Calculated properties

r²SCAN+rVV10 run on LaAgTe2 (lanthanum silver telluride) [P2/m] finished: 44 component of the elastic stiffness tensor in Voigt notation = 21.4 GPa, 55 component of the elastic stiffness tensor in Voigt notation = 7.5 GPa, 66 component of the elastic stiffness tensor in Voigt notation = 8.6 GPa, 15 component of the elastic stiffness tensor in Voigt notation = 1.2 GPa, 25 component of the elastic stiffness tensor in Voigt notation = 3.0 GPa, 35 component of the elastic stiffness tensor in Voigt notation = -2.7 GPa